First-principles data

Mg3ZnHf4Co6 in Pm was studied in vdW-DF2, where its calculated energy band gap equals 0.0 eV.